Sn₃Se₄ [Pbam] by r²SCAN -> shear modulus μ 11 GPa, Young modulus 26 GPa